Simulation summary

Task: estimate the PBE0 result for hcp CrH.
Answer: spin moment of chromium 3.08 μB

In the lab, ZnCr2Se4 (Fd-3m) shows an ordered moment of 3 μB (for Cr, 4.2 K).
Q: What does r2SCAN+rVV10 give for ZnCr2Se4 [Fd-3m]?
A: The spin moment of chromium is 2.90 μB.